Calculated properties

compound	space group	case	theory	result	lab value
NiKO2	P-1	-	r2SCAN+U	shear modulus 25 GPa; Young's modulus 67 GPa	-
Hf2MgN2S2	R-3m	-	rev-vdW-DF2	V/N 15 Å^3/atom	-
Co2CdBa3O6	C2	-	Boltzmann equation in r2SCAN+U	κC/(κP + κC) at T = 300 K (r2SCAN+U phonon BTE) 28.00 %; mean relative phonon linewidth at 300 K (BTE, r2SCAN+U) 4.50 %	-
V2BS	P63/mmc	spin-orbit: if heavy	DFT (r2SCAN)	ρph(300 K) along the best-conducting direction (r2SCAN, SOC-corrected where applicable) 17.46 micro-ohm cm; ρ_max/ρ_min over directions (r2SCAN, SOC-corrected where applicable) 1.44; r2SCAN Ziman electron-phonon resistivity at 77 K, SOC-corrected where applicable 1.54 micro-ohm cm; r2SCAN phonon-limited temperature coefficient of resistivity α at 300 K with any correction for spin-orbit coupling 0.430 % per K; electron transport relaxation time τtr at 300 K (Drude model, r2SCAN, incl. any SOC correction) 12.3 fs; unscreened plasma frequency (r2SCAN, spin-orbit corrected where applicable) 4.26 eV	-
Be2PN3	Cmc21	-	DFT (r2SCAN)	net magnetic moment μ 0.0 μB per atom	-
NbZr4N7	C2/m	-	hybrid DFT (HSE06)	computed minimum direct energy gap 0.96 eV; density 6.59 g/cc	-
cadmium diarsenide	I4122	-	G0W0 with spin-orbit coupling	computed E_gap 0.9 eV	band gap = 1.0 eV (tetragonal)
Os4GeSi3	P4/mmm	-	DFT (PBEsol)	shear modulus 131 GPa; Young's modulus 344 GPa	-